First-principles data

[rVV10] orthorhombic PbInClI₂ [#63] (remark: without LO-TO splitting): ω_max(Γ) = 193 cm⁻¹
[r²SCAN+rVV10] tetragonal TiZr₂GeO₈ [#82], Al_Ge defect, sublattice concentration 1/4: ΔE_sub = -1.00 eV
[HSE06 hybrid DFT] MgFeBi2O6 [R3], As substituting for Bi (site 2 of 2), 1 in 8 (remark: doubtful: the run may have ended in a false, metastable or unconverged electronic or spin state): ΔE_sub = -1.97 eV
[HSE06 hybrid DFT] GeSiC [I-4m2]: N(E) within ~0.4 eV of E_F = 0.070 states/eV per atom
[PBEsol+SOC] VPtSe4, P substituting for Se (site 3 of 4) in a sheet, 12.5% P: M_tot per cell = 1.003 μB, maximum site-projected spin moment = 0.575 μB, maximum absolute m_orb over all atomic sites = 0.006 μB
[MGGAC] triclinic SnPb₃Se₂Te₂ [#1], Bi_Te defect (next to 4 Pb and 2 Sn), sublattice concentration 1/8: computed widest DOS gap near the Fermi level E_F = 0.442 eV, computed electronic gap between occupied and empty levels = 0.000 eV
[DFT (PBEsol)] (110) monoclinic AuY₂P₂O surface [#12], 3.8-Å-thick slab: surface formation energy = 1.05 J/m²
[r2SCAN meta-GGA] monoclinic SnGe₁₁ [#5]: length of lattice vector a = 8.528 Å, unit-cell edge length b = 8.570 Å, lattice parameter c = 7.103 Å
[DFT (PBEsol)] triclinic Cu₂Mg₂Ca [#2]: Debye temperature Θ_D from the average sound velocity = 303.7 K
[r²SCAN+rVV10] cubic MnKRbF₆ [#216], V_Rb[0] defect, 36-site supercell, all Δμ = 0 relative to the elemental phases: formation energy E_f = 7.45 eV
[r²SCAN+rVV10] Sn3Ge2Se10 [P-3m1], neutral Se vacancy (site 1 of 5), 45-atom cell (remark: doubtful: it relaxed to a cell whose proportions differ from the given one's by over 8%): N(E) within ~0.4 eV of E_F = 0.199 states/eV per atom
[DFT (PBEsol)] tetragonal CrWTa₄ [#123], V_Cr[0] defect, 24-site supercell, all Δμ = 0 relative to the elemental phases: formation energy E_f = 2.39 eV
[DFT (PBEsol)] orthorhombic Ag₂Rh₂Ca₃SrN₂ [#69]: bulk modulus B_0 = 79 GPa
[DFT (PBEsol)] monoclinic Au₈Ni₄Ca [#12], Ga_Au defect (14-fold site), sublattice concentration 1/16: ΔE_sub = -0.48 eV
[DFT (PBEsol)] orthorhombic In₂Ni₄LaCa [#25], V_Ca[0] defect, 32-site supercell, all Δμ = 0 relative to the elemental phases: formation energy E_f = 2.72 eV
[PBEsol+D3(BJ)] trigonal PbLa₂I₂ [#164], Pb_La[0] defect, 35-site supercell, all Δμ = 0 relative to the elemental phases (remark: doubtful: it includes the strain energy of another functional's geometry): formation energy E_f = 2.16 eV
[HSE06 hybrid DFT] GaAuNi₂, film with its surfaces parallel to the (100) planes, around 9 Å in thickness, indices relative to the ordered structure's axes, outermost Ni exchanged for Co: computed E_g = 0.00 eV
[DFT-LDA] cubic SnNiMn [#216], Al_Ni defect, sublattice concentration 1/8: spin polarisation of the electronic states near the Fermi level = 10.32 %, M_tot per cell = 28.14 μB, maximum site-projected spin moment = 3.739 μB
[r²SCAN+D3(BJ)-ATM] cubic CaF₂, Cu_Ca defect, sublattice concentration 1/8: ΔE_sub = 8.34 eV
[r²SCAN+rVV10] monoclinic GaAl₅Te₆ [#8] (remark: doubtful): average electron effective mass = 0.29 mₑ
[DFT (PBEsol)] (010) orthorhombic Sn₂Au₃Mg₈ surface [#65], 20.5-Å-thick slab: workfunction = 4.39 eV
[r2SCAN meta-GGA] Fe3Co2Pt [P-3m1], (10-10) surface, 14.0 Å film: total magnetic moment per atom = 2.27 Bohr magnetons per atom
[DFT (PBEsol)] (010) triclinic Sn₂In₂Ag₅ surface [#2], 15.2-Å-thick slab: N(E) within ~0.2 eV of E_F = 0.325 states/eV per atom
[r2SCAN meta-GGA] Ba2PtNi [R3m], neutral H interstitial, 28-atom cell: N(E) within ~0.4 eV of E_F = 0.693 states/eV per atom, spin polarisation of the electronic states near the Fermi level = -6.88 %, maximum site-projected spin moment = 0.457 μB